Calculated properties

Formula	Space group	Method	Density of electronic states g(E) within roughly 0.2 eV on either side of the Fermi level [states/eV per atom]
MgCd2Bi2	P-3m1	r2SCAN+rVV10	0.226